Calculated properties

HgZn₂Se₃ (space group P3m1) | PBEsol | calculated energy of the lowest unoccupied state relative to the highest occupied state 0.000 eV
CsCaP (space group P4/nmm), neutral P interstitial, 48-atom cell | DD-r2SCANH | calculated energy of the lowest unoccupied state relative to the highest occupied state 1.360 eV | cell spin magnetic moment 1 μ_B | maximum spin magnetic moment on a single atom 0.212 μ_B
ScBiS₂ (space group P1), neutral S vacancy (site 4 of 4), supercell size: 32 atoms | HSE06 | calculated energy of the lowest unoccupied state relative to the highest occupied state 0.000 eV
beta-MoSi₂, Cu substituting for Si, 1 in every 18 substituted | r2SCAN+SOC | calculated energy of the lowest unoccupied state relative to the highest occupied state 0.000 eV
SrTeO₃ (space group P2₁/c), Ga substituting for Te, 1 in every 8 substituted | DD-r2SCANH | calculated energy of the lowest unoccupied state relative to the highest occupied state 3.415 eV | cell spin magnetic moment 1 μ_B | maximum spin magnetic moment on a single atom 0.242 μ_B
Ga₆AlCN₆ (space group C2), middle dopant pair | PBEsol0 | calculated energy of the lowest unoccupied state relative to the highest occupied state 0.000 eV
PbPdF4 (space group I4/mcm), Fe substituting for Pd, 1 in 4 | DD-RSH-CAM | calculated energy of the lowest unoccupied state relative to the highest occupied state 4.618 eV | cell spin magnetic moment 4 μ_B | maximum spin magnetic moment on a single atom 3.683 μ_B
ZrSe₃ (space group P2₁/m), Sn substituting for Se (site 2 of 3), 1 in every 24 substituted | r2SCAN+D3(BJ)-ATM | calculated energy of the lowest unoccupied state relative to the highest occupied state 0.000 eV
cinnabar (HgS) (space group P3₂21), P substituting for S, 1 in every 12 substituted | r2SCANh | calculated energy of the lowest unoccupied state relative to the highest occupied state 1.147 eV | cell spin magnetic moment 1 μ_B | maximum spin magnetic moment on a single atom 0.323 μ_B
LiCaUF₈ (space group I4̄) | AM05+U+SOC | calculated energy of the lowest unoccupied state relative to the highest occupied state 3.034 eV
MgVO3 (space group Cmcm) | HSE06 | calculated energy of the lowest unoccupied state relative to the highest occupied state 4.102 eV | maximum spin magnetic moment on a single atom 0.784 μ_B
Sb2Se2Te (space group R3m), Re substituting for Sb (next to 6 Se), 1 in 14 | HISS | calculated energy of the lowest unoccupied state relative to the highest occupied state 0.185 eV | cell spin magnetic moment 2 μ_B | maximum spin magnetic moment on a single atom 1.463 μ_B
Ga₂Te₅ (space group I4/m), Cr substituting for Ga, 1 in every 8 substituted | PBEsol | calculated energy of the lowest unoccupied state relative to the highest occupied state 0.000 eV
MgZnMo₂N₄ (space group P3̄m1), neutral Mo vacancy, supercell size: 32 atoms | HSE06 (remark: doubtful: the moment doesn't fit the electron count, so bands are partly filled on this k-mesh) | calculated energy of the lowest unoccupied state relative to the highest occupied state 0.000 eV | cell spin magnetic moment 0.500 μ_B | maximum spin magnetic moment on a single atom 0.122 μ_B
In4GaPAs4 (space group Cm), Sb substituting for As (site 4 of 4), 8.33% Sb | SG4 (remark: doubtful: the k-points may have missed a band edge, or a crossing of bands) | calculated energy of the lowest unoccupied state relative to the highest occupied state 0.081 eV
Sn₂SSe₂Te (space group C2/m), Sb substituting for Te, 1 in every 4 substituted | HSE06 | calculated energy of the lowest unoccupied state relative to the highest occupied state 0.000 eV
LaGaSe₂ (space group Pm), neutral La interstitial, supercell size: 24 atoms | PBEsol+D3(BJ) | calculated energy of the lowest unoccupied state relative to the highest occupied state 0.000 eV
CaMgAsO4F (space group C2/c), P substituting for O (3-fold site), 12.5% P | evGW@r2SCAN | calculated energy of the lowest unoccupied state relative to the highest occupied state 3.176 eV
NaCuMnSe₂ (space group Cm), neutral Mn vacancy, supercell size: 30 atoms | PBE0 | calculated energy of the lowest unoccupied state relative to the highest occupied state 0.000 eV | cell spin magnetic moment 5 μ_B | maximum spin magnetic moment on a single atom 4.329 μ_B
Pb₆Sn₂Se₃Te₅ (space group Amm2), neutral Te vacancy (site 4 of 4), supercell size: 32 atoms | HSEsol | calculated energy of the lowest unoccupied state relative to the highest occupied state 0.000 eV
BaSrSe2O6 (space group R-3), neutral H interstitial, 30-atom cell | r2SCAN+rVV10 | calculated energy of the lowest unoccupied state relative to the highest occupied state 1.142 eV
La2ScFeO6 (space group P-1), neutral Li interstitial, 30-atom cell | HISS (remark: not the ground state) | calculated energy of the lowest unoccupied state relative to the highest occupied state 1.579 eV | cell spin magnetic moment 14 μ_B | maximum spin magnetic moment on a single atom 4.234 μ_B
Sn₃Ge₃Se₅Te (space group P1), neutral Te antisite on the Sn site (next to 5 Se and 1 Te), supercell size: 36 atoms | r2SCAN | calculated energy of the lowest unoccupied state relative to the highest occupied state 0.000 eV
Pb2SSe (space group P4mm), Cl substituting for S, 1 in 8 | PBEsol | calculated energy of the lowest unoccupied state relative to the highest occupied state 0.000 eV